When an In atom (neighbours O at 2.17, 2.17, 2.19, 2.24, 2.28 and 2.31 Å; nearest metal Ga at 3.14 Å; 3.12 Å from the defect) at interstitial H (charge +1; as a hydroxyl; nearest metals Ga at 2.3 Å, In at 2.5 Å, In at 2.8 Å, In at 3.1 Å and Zn at 3.2 Å) in InGaZnO4 (amorphous, quench rate = 3 K/ps) is calculated with LAK ΔSCF on r²SCAN geometries (remark: not checked against measurements; a learned potential made the glass; without the cell's charged background, about 0.2 eV higher per unit of positive charge), the EB(In 3d) − ⟨EB(In 3d, defect-free film)⟩ is 0.29 eV.